First-principles data

DFT (r2SCAN) gives Zn3AuCaSr [Cm, #8] (remark: doubtful: the cell and its end members may not have kept one structure) an enthalpy of mixing ΔH_mix from the Cm end members Ca2AuZn3 and Sr2AuZn3 of 16.16 meV atom⁻¹.